Calculated properties

r²SCAN molecular dynamics predicts that the O recoil in hafnium oxide (m-phase (baddeleyite), a < b < c, β = 99°, 3 hafnium neighbours, supercell of 192 atoms at 0 K, launched along [0.56 1 0.7], 55° from pointing at a bonded neighbour, closest approach of the path line 0.8 Å to the O atom 2.7 Å ahead) has a maximum displacement of the primary knock-on atom after a recoil of 11.9 eV of 1.71 angstrom, a maximum displacement of the primary knock-on atom after a recoil of 14.3 eV of 1.98 angstrom, a maximum displacement of the primary knock-on atom after a recoil of 17.2 eV of 2.51 angstrom, a maximum displacement of the primary knock-on atom after a recoil of 20.6 eV of 3.10 angstrom, a maximum displacement of the primary knock-on atom after a recoil of 24.8 eV of 3.43 angstrom and a maximum displacement of the primary knock-on atom after a recoil of 29.7 eV of 3.70 angstrom. r²SCAN molecular dynamics gives the Sb recoil in antimony telluride (tetradymite, 140-atom cell, T = 0 K, lattice relaxed with r2SCAN+rVV10, knock-on atom with 6 Te neighbours, direction about 3° from pointing straight away from one of them, 3° from pointing straight at a bonded neighbour, 127° to the c axis, 0.2 Å miss distance from the Te atom 3.2 Å ahead) a maximum displacement of the primary knock-on atom after a recoil of 22.6 eV of 1.59 angstrom and a maximum displacement of the primary knock-on atom after a recoil of 24.8 eV of 1.62 angstrom. r²SCAN molecular dynamics gives a recoiling Ga atom in InGaAs2 (CuAu-ordered zinc blende structure, bonded to 4 As, 144-atom cell at 0 K, kicked along [-0.75 1 0.93], 65° from pointing at a bonded neighbour, on a line that passes 2.0 Å from the In atom 3.6 Å ahead) a maximum displacement of the primary knock-on atom after a recoil of 6.91 eV of 3.26 angstrom, a maximum displacement of the primary knock-on atom after a recoil of 7.57 eV of 4.01 angstrom and a maximum displacement of the primary knock-on atom after a recoil of 8.29 eV of 5.11 angstrom. r²SCAN molecular dynamics gives the Ga recoil in gallium phosphide [F-43m] (PKA bonded to 4 P, 144-atom supercell, T = 0 K, recoil about 3° off [-1-1-1] and 68° from the direction to a bonded neighbor, impact parameter 2.1 Å with the P atom 4.0 Å ahead) a maximum displacement of the primary knock-on atom after a recoil of 6.91 eV of 2.52 angstrom, a maximum displacement of the primary knock-on atom after a recoil of 8.29 eV of 2.93 angstrom, a maximum displacement of the primary knock-on atom after a recoil of 9.09 eV of 3.25 angstrom and a maximum displacement of the primary knock-on atom after a recoil of 9.95 eV of 4.96 angstrom.